Simulation summary

PET-MAD-S 1.6 (machine-learned potential) gives AlGaNP (P1, no. 1) (under uniaxial strain of +2.25% in the [100] direction, other dimensions fixed) a lowest ω_opt(Γ) (< 0 if imaginary) of 113.6 1/cm.
PET-OMAD-S (machine-learned potential) predicts that CsNa2P (Pmmn, no. 59) (remark: without LO-TO splitting) has a top zone-centre optical mode of 224 1/cm.
AM05 predicts that MgCdSe2 (I-42d, no. 122) has a largest normal-mode wavenumber at the simulation cell's Brillouin-zone center of 295.5 1/cm.
DFT-PBEsol predicts that La2Co5PtAl4 (Cmmm, no. 65) has a B0 of 136 GPa.
MS-B86bl predicts that VRu2Zn (P4/mmm, no. 123) has a volume of 13.3 Å^3/atom.
MS1 gives TiP-type ZrAs (P63/mmc) (started as P63/mmc) an electronic density of states near the Fermi level (within about 0.2 eV) of 0.305 states/eV per atom.
DFT (r2SCAN) gives Yb4Ag3PtSb4 (P-43m) a volumetric mass density of 9.353 g/cm3, a mean nearest-neighbor separation of 2.870 angstrom, an a-axis length of 6.705 angstrom, a mean Pt–neighbor distance (8 nearest neighbors) of 2.855 angstrom and a mean Ag–neighbor distance (8 nearest neighbors) of 2.920 angstrom.
HSE06+BSE gives CsRbF2 (P4/mmm, no. 123) a binding energy E_bind of the lowest momentum-direct exciton of 1.183 eV, an energy of the first bright exciton of 7.031 eV and a refractive index at 589 nm including excitonic effects of 1.651.